DFT results

Within PBE+D3(BJ), α-SnO in P4/nmm (+0.8% biaxial strain in the (100) plane) is found to have a density of states within about 0.2 eV of the Fermi level of 0.032 states/eV per atom, an energy relative to the unstrained cell of 0.066 meV/atom and a mean in-plane stress, positive in tension of 0.244 GPa. Pb2Ti2P3Cl3 in P-6m2 was studied in DFT (r2SCAN), where its volume equals 21.1 Å³ per atom. Within MS2, 3R-ScAgO2 is found to have an electron effective mass of 0.59 electron masses. HfZr2Ti3N6 in Cm (+3% biaxial strain in the (001) plane) was studied in DFT (PBEsol), where its volume equals 11.0 Å³ per atom. TaW3S8 in Cm was studied in PBE+D3(BJ), where its lattice constant a equals 12.01 Å, its lattice constant b equals 3.199 Å, its lattice constant c equals 11.09 Å, its density equals 7.798 g/cm³, its mean distance to the nearest neighbour equals 2.410 Å and its β of the conventional cell equals 98.89 °. Na2O in Fm-3m was studied in DFT (PBE), where its static dielectric constant equals 7.6. In the lab, Na2O (Fm-3m) shows a static permittivity of 15 (at 450 MHz). Within DFT (PBE), half-Heusler ZrCoSb in F-43m is found to have a hole mass (harmonic mean over directions) of 1.249 m_e. Ag6ZnSn in Pmm2 (biaxially strained by +1.2% in the (100) plane) was studied in DFT (PBEsol) (remark: doubtful), where its energy relative to the unstrained cell equals 2.174 meV/atom. Within DFT (PBEsol), ordered Cd0.25Mg0.75O in Cm is found to have a hole mass (harmonic mean over directions) of 1.101 m_e. ordered Ga1.5Al0.5O3 in Cm was studied in MACE-MPA-0 (machine-learned potential), where its volume equals 10.7 Å³ per atom. Ti5CN4 in I4/m (ε_biax = +1.6% in the (001) plane, all other strains zero) was studied in DFT (PBEsol), where its density of states within about 0.2 eV of the Fermi level equals 0.392 states/eV per atom, its energy relative to the unstrained cell equals 10.13 meV/atom and its mean in-plane stress, positive in tension equals 10.58 GPa. ordered Hf0.25Ti0.25Zr0.5O2 in P-1 (ε_biax = +3% in the (001) plane, all other strains zero) was studied in DFT (PBEsol), where its energy relative to the unstrained cell equals 28.44 meV/atom and its mean in-plane stress, positive in tension equals 12.17 GPa. CuGaBTe4 in I-4 (-1% uniaxial strain parallel to [001]) was studied in DFT (PBEsol), where its calculated band gap equals 0.00 eV. Within PW91, bcc gold is found to have a density of states within about 0.2 eV of the Fermi level of 0.271 states/eV per atom and a mean Fermi velocity of 14.60 10⁵ m/s. Within PET-OMat-S (machine-learned potential), ZnMnSeTe in R-3m (remark: without LO-TO splitting) is found to have a highest zone-center phonon of 192 cm⁻¹. Within DFT (PBE), TaWMo2Si8 in Cmm2 (at p = 1.5 GPa) is found to have a volume of 13.8 Å³ per atom.